* ZrSe2, sheet, uniaxial strain of -2.4% parallel to the shortest primitive vector: PBEsol strain energy 5.129 meV/atom, 2D uniaxial stress σ (positive in tension) -1.693 N/m
* Fe2RhCo in Cmcm, (001) biaxial strain, ε = +3%: PBE (remark: doubtful) strain energy 20.97 meV/atom